Calculated properties

When Hf<sub>4</sub>FeCo<sub>2</sub> (space group No. 166) is calculated with r2SCAN, the net spin moment is 0.00 Bohr magnetons per atom.